Simulation summary

SCAN run on NaTlS5 [Cm, #8] (remark: doubtful: it includes the strain energy of another functional's geometry) finished: ΔEf = -0.41 eV/atom
r2SCAN run on BaMgAsBr [P4/nmm, #129], -2% equibiaxial strain in (110) (remark: without LO-TO splitting) finished: highest phonon wavenumber at q = 0 (without LO–TO splitting) = 275 cm-1
rVV10 run on PbB2O3F2 [P31m] finished: volume = 10.6 Å³ per atom
PBEsol run on VAg3Au [Cmcm] (remark: not the ground state; doubtful) finished: ΔEf = 0.16 eV/atom
PBEsol run on BaSrSeSO8 [P3m1, #156] (remark: doubtful) finished: directional harmonic mean hole mass ⟨1/mh*⟩⁻¹ = 2.691 m0
PET-MAD-S 1.6 (machine-learned potential) run on La2C2P4ClF [Pm, #6] finished: K0 = 44 GPa
PBEsol+DMFT run on PtNiGe [P4/nmm] finished: largest persistent d-electron local moment in the paramagnet = 0.030 Bohr magnetons, largest instantaneous d-electron local moment = 0.960 Bohr magnetons, ratio of the quasiparticle effective mass to the band mass = 1.119
HSE12 run on Mn4HgSTe4 [R3m, #160] (remark: not the ground state) finished: calculated energy gap = 1.22 eV